TPSS run on WMoGe2Si2 (P4mm) finished: heat of formation = -0.28 eV/atom